First-principles data

| crystal | space group | system | theory | result |
|---|---|---|---|---|
| rhombohedral Ba2Re6S11 | R-3c, no. 167 | - | DFT-r2SCAN | computed bandgap energy 1.58 eV |
| rhombohedral Ge5Te3SeS | R3m, no. 160 | - | r2SCAN+rVV10 | magnetic moment 0.00 μ_B/atom |
| orthorhombic W2FeB6 | Cmcm, no. 63 | - | a learned potential, on a structure that the potential relaxed and DFT didn't | MLIP-relaxed volume (no DFT relaxation) 8.94 Å3/atom; MLIP formation energy (MLIP-relaxed structure, no DFT relaxation) -0.195 eV atom⁻¹; ΔE_MLIP vs. competing phases (MLIP-relaxed, not DFT-relaxed) 85 meV per atom |
| Ba3SbN | P63/mmc | (11-20) surface | DFT-r2SCAN | E_surf 0.50 J/m² |
| monoclinic ScGa7N8 | Cm, no. 8 | - | r2SCANh | high-frequency dielectric constant 5.33; lowest optical phonon frequency ω_opt(Γ) 138 1/cm; ω_max(Γ) with LO–TO splitting 756 1/cm |
| tetragonal HfTaAl6 | P4/mmm, no. 123 | (101) surface plane | DFT-r2SCAN | work function φ 4.32 eV |
| trigonal ZnAlBiTe | P3m1, no. 156 | - | r2SCAN+rVV10 | shear modulus μ 25 GPa; modulus of elasticity 63 GPa |
| cubic Ca3Al2Cr3O12 | Ia-3d, no. 230 | - | r2SCANh | computed bandgap energy 1.98 eV |